VSi2 (space group P6222), F migration by the interstitial mechanism; r2SCAN+rVV10 on rescaled r2SCAN geometries (remark: not checked against measurements; reaching this path from the most stable site may cost more); migration barrier for diffusion in three dimensions (without zero-point energy): 0.58 eV; migration barrier for diffusion in three dimensions (with zero-point energy from r2SCAN): 0.56 eV
HfC (space group Fm-3m), chlorine diffusing interstitially, in its equilibrium configuration Cl kicks out a host C atom and occupies its site; RPBE on rescaled r2SCAN geometries (remark: not checked against measurements; a lower path may have been missed); migration barrier for diffusion in three dimensions (without zero-point energy): 4.94 eV; migration barrier for diffusion in three dimensions (with zero-point energy from r2SCAN): 4.93 eV
HfN (space group Fm-3m), helium diffusing interstitially; r2SCAN+rVV10 on rescaled r2SCAN geometries (remark: not checked against measurements); migration barrier for diffusion in three dimensions (without zero-point energy): 1.13 eV; migration barrier for diffusion in three dimensions (with zero-point energy from r2SCAN): 1.12 eV
WC (space group P-6m2), argon diffusing interstitially, in its equilibrium configuration Ar kicks out a host C atom and occupies its site; PBEsol on rescaled r2SCAN geometries (remark: not checked against measurements; the small cell strains the interstitial, raising its energy; the small cell strains the saddle, raising its energy); migration barrier for diffusion in three dimensions (without zero-point energy): 3.11 eV; migration barrier for diffusion in three dimensions (with zero-point energy from r2SCAN): 3.10 eV
Ti2AlN (space group P63/mmc), boron diffusing interstitially; RPBE on rescaled r2SCAN geometries (remark: not checked against measurements); migration barrier for diffusion in three dimensions (without zero-point energy): 4.50 eV; migration barrier for diffusion in three dimensions (with zero-point energy from r2SCAN): 4.53 eV
Pd (space group Fm-3m), argon diffusing interstitially, in its equilibrium configuration Ar kicks out a host Pd atom and occupies its site; PBEsol on rescaled r2SCAN geometries (remark: not checked against measurements; run without spin, though r2SCAN would give the crystal moments; the small cell strains the interstitial, raising its energy; the small cell strains the saddle, raising its energy; a lower path may have been missed; reaching this path from the most stable site may cost more); migration barrier for diffusion in three dimensions (without zero-point energy): 0.06 eV; migration barrier for diffusion in three dimensions (with zero-point energy from r2SCAN): 0.04 eV
RuO2 (space group P42/mnm), fluorine diffusing interstitially; r2SCAN+rVV10 on rescaled r2SCAN geometries (remark: not checked against measurements; run without spin, though r2SCAN would give the crystal moments; an unconverged hop may be higher; a lower path may have been missed); migration barrier for diffusion in three dimensions (without zero-point energy): 0.86 eV; migration barrier for diffusion in three dimensions (with zero-point energy from r2SCAN): 0.85 eV
Au (space group Fm-3m), boron diffusing interstitially; r2SCAN+rVV10 on rescaled r2SCAN geometries (remark: the same calculation in r2SCAN missed its lab check on diffusivities); migration barrier for diffusion in three dimensions (without zero-point energy): 0.65 eV; migration barrier for diffusion in three dimensions (with zero-point energy from r2SCAN): 0.64 eV
Ta4N3 (space group I4/mmm), fluorine diffusing interstitially, via a kick-out step in which F replaces a lattice N atom; RPBE on rescaled r2SCAN geometries (remark: not checked against measurements); migration barrier for diffusion in three dimensions (without zero-point energy): 2.37 eV; migration barrier for diffusion in three dimensions (with zero-point energy from r2SCAN): 2.37 eV